DFT results

compound  space group  functional  theoretical onset above band gap [eV]  onset of direct absorption at 10 per μm [eV]  direct absorption at 589 nm [per μm]  efficiency of an ideal solar cell 0.5 μm thick by direct absorption [%]
Cs₁₀O₃Br₄  I4/mmm, #139  r²SCAN+rVV10 shifted to the HSE06 gap  1.53  5.60  0.28  8.2